compound, space group, system, functional, theoretical E_gap [eV]
In3AlSb2As2, Amm2, -, LAK, 0.47
(11-20)-oriented LaFe surface, R-3m, 5.9 Å film, DFT-PBEsol, 0.00
(0001)-oriented Ti3W4 surface, R-3m, 12.7 Å film, HSE12s, 0.00
(10-10)-oriented Sc2ZrN3 surface, P-3m1, 13.8 Å film, DFT-r2SCAN, 0.00